Calculated properties

[HSE] PbSnMgTe3 (space group Imm2), +2% biaxial strain in the (100) plane: computed minimum direct band gap = 1.247 eV, E(ε) − E(0) = 6.186 meV/atom, mean in-plane stress σ_∥ (positive = tensile) = 1.550 GPa
[HSE] Zn2BeMgSe4 (space group I-42m): computed minimum direct band gap = 3.154 eV, directional harmonic mean hole mass ⟨1/m_h*⟩⁻¹ = 0.364 m₀
[HSE] Ga2Y2Sc3N7 (space group R3m): computed minimum direct band gap = 2.107 eV
[r2SCAN+rVV10] Mo2WSe2Te4 (space group P-6m2): computed minimum direct band gap = 0.625 eV